gadolinium molybdate [C2/c]; r2SCAN (remark: the magnetic order is undecided); maximum on-site magnetic moment 6.88 μ_B; magnetization 0.70 T; FM stabilisation energy against the most favourable competing order 0.0 meV per magnetic atom
Fe5Ni7 [C2/m]; r2SCAN; maximum on-site magnetic moment 3.01 μ_B; magnetization 1.68 T; absolute spin polarisation at the Fermi level 57 %; FM stabilisation energy against the most favourable competing order 65 meV per magnetic atom
Al2NpPd5 [I4/mmm]; r2SCAN; maximum on-site magnetic moment 3.63 μ_B; magnetization 0.00 T; absolute spin polarisation at the Fermi level 0.00 %; FM stabilisation energy against the most favourable competing order -6 meV per magnetic atom
Ba7YAl16O32 [P1]; r²SCAN0 (remark: the magnetic order is undecided); maximum on-site magnetic moment 0.17 μ_B; magnetization 0.01 T
GaTeY2 [Cmcm]; r2SCAN; maximum on-site magnetic moment 0.04 μ_B; magnetization 0.02 T; absolute spin polarisation at the Fermi level 8 %
OPb2Ti6 [P-3m1]; r2SCAN (remark: the magnetic order is undecided); maximum on-site magnetic moment 0.38 μ_B; magnetization 0.00 T; absolute spin polarisation at the Fermi level 0.00 %; FM stabilisation energy against the most favourable competing order -3 meV per magnetic atom
FeIr4 [I4/m]; r2SCAN; maximum on-site magnetic moment 3.19 μ_B; magnetization 0.00 T; absolute spin polarisation at the Fermi level 0.00 %; FM stabilisation energy against the most favourable competing order -24 meV per magnetic atom
CoIr3 [Pm-3m]; r2SCAN; maximum on-site magnetic moment 2.04 μ_B; magnetization 0.00 T; absolute spin polarisation at the Fermi level 0.00 %; FM stabilisation energy against the most favourable competing order -56 meV per magnetic atom
Ba16Mn7O32V [Cm]; r²SCANh (remark: the magnetic order is undecided); maximum on-site magnetic moment 3.17 μ_B; magnetization 0.14 T; FM stabilisation energy against the most favourable competing order -9 meV per magnetic atom
ZnNi4O5 [C2/m]; r2SCAN; maximum on-site magnetic moment 1.59 μ_B; magnetization 0.00 T; FM stabilisation energy against the most favourable competing order -124 meV per magnetic atom
Br12Cu5Na [P-1]; r²SCAN+rVV10; maximum on-site magnetic moment 0.48 μ_B; magnetization 0.00 T; FM stabilisation energy against the most favourable competing order -7 meV per magnetic atom
AlFeTb [Amm2]; r2SCAN (remark: 4f moments left out); maximum on-site magnetic moment 2.84 μ_B; magnetization 0.15 T; absolute spin polarisation at the Fermi level 4 %; FM stabilisation energy against the most favourable competing order -11 meV per magnetic atom [expt.: AlFeTb (MgZn2 type, P63/mmc): saturation moment per atom = 2.15 μB]
Al15FeGe16O48 [P312]; r2SCAN (remark: the magnetic order is undecided); maximum on-site magnetic moment 3.92 μ_B; magnetization 0.06 T; FM stabilisation energy against the most favourable competing order 0.0 meV per magnetic atom
FePd2Cu [P4/mmm]; r2SCAN; maximum on-site magnetic moment 3.35 μ_B; magnetization 0.81 T; absolute spin polarisation at the Fermi level 56 %; FM stabilisation energy against the most favourable competing order 6 meV per magnetic atom
MnPd2Sn [Fm-3m]; r2SCAN; maximum on-site magnetic moment 4.21 μ_B; magnetization 0.78 T; absolute spin polarisation at the Fermi level 10 % [expt.: ordered moment = 4.2 μB (for Mn), saturation moment per atom = 1.05 μB (ground state)]
Ca5Zn3 [I4/mcm]; r2SCAN (remark: the magnetic order is undecided); maximum on-site magnetic moment 0.19 μ_B; magnetization 0.02 T; FM stabilisation energy against the most favourable competing order -4 meV per magnetic atom